Calculated properties

Calculations on luzonite-type InGa3P4 (space group P-43m) with PET-OMat-S+D3(BJ) (machine-learned potential) yield an E_form of -0.33 eV per atom.
Calculations on KSnH (space group Ama2) with DFT-r2SCAN yield an E_form of -0.25 eV per atom.
Calculations on Mn2RhIn (space group F-43m) with mBEEF (remark: not the ground state) yield an E_form of -0.27 eV per atom.
Calculations on MgHg2Zn2Se5 (space group I-4m2) with optB88-vdW (remark: doubtful: it includes the strain energy of another functional's geometry) yield an E_form of -0.58 eV per atom.
Calculations on MgInGa4S8 (space group F-43m) with MACE-MPA-0 (machine-learned potential) yield an E_form of -0.66 eV per atom.
With AM05, we obtain for Pb3CdS4 (space group Pmmm) an E_form of -0.47 eV per atom.
With DFT-PBEsol, we obtain for Y2AgHgGa4Al2 (space group C222) an E_form of -0.45 eV per atom.
With r2SCAN+D3(BJ)-ATM, we obtain for tetradymite-type Hf2PTe2 (space group R-3m) an E_form of -1.18 eV per atom.
Calculations on Ta2RuNiSn2 (space group I-42d) with MACE-MPA-0 (machine-learned potential) yield an E_form of -0.14 eV per atom.
With optB88-vdW, we obtain for Sn3S2I2 (space group C2/m) an E_form of -0.68 eV per atom.
Calculations on LaNiZnGe2 (space group I-4m2) with DFT-r2SCAN yield an E_form of -0.64 eV per atom.
With r2SCAN+D4, we obtain for RbLaO2 (space group P6_3/mmc) an E_form of -2.86 eV per atom.
With DFT-PBEsol, we obtain for PdGa3 (space group Cmcm) (remark: doubtful: it relaxed to a cell whose proportions differ from the given one's by over 8%) an E_form of -0.27 eV per atom.
Calculations on Rb4RhO4 (space group C2/m) with SCAN+rVV10 (remark: doubtful: it includes the strain energy of another functional's geometry) yield an E_form of -1.38 eV per atom.
Calculations on wurtzite-derived Mg2SbN3 with r2SCAN+D3(BJ) yield an E_form of -0.58 eV per atom.
Calculations on PbTaNbO6 (space group Cm) with DFT-r2SCAN yield an E_form of -2.65 eV per atom.
With DFT-PBEsol, we obtain for BaCoIn3 (space group Pm-3m) an E_form of -0.28 eV per atom.
Calculations on Zn8Se3Te5 (space group P3m1) with DFT-r2SCAN yield an E_form of -0.64 eV per atom.
Calculations on AgCuZnPbSe4 (space group I-4) with DFT-HSE06 yield an E_form of -0.40 eV per atom.
With DFT-r2SCAN, we obtain for VCr3S6 (space group R-3) (remark: not the ground state) an E_form of -1.13 eV per atom.
With DFT-HSE06, we obtain for MgPb2SnSe2S2 (space group P2/m) an E_form of -0.69 eV per atom.
With MACE-MPA-0 (machine-learned potential), we obtain for MgTiN2 (space group R-3m) an E_form of -1.38 eV per atom.
Calculations on alpha-GeTe (space group R3m) with rVV10 yield an E_form of -0.13 eV per atom. In the lab, it shows a formation enthalpy of -7.8 kcal/mol, or -0.169 eV/atom (298 K).
With optB88-vdW, we obtain for ZrMoN (space group P4/nmm) an E_form of -1.33 eV per atom.